DFT results

Crystal	Symmetry	Functional	Absorption of a small sphere in water (400 to 700 nm) [μm²/μm³]	Absorption of a small sphere in water (700 to 1350 nm) [μm²/μm³]
SrRhGa6	P4/mmm	r²SCAN	17	4.9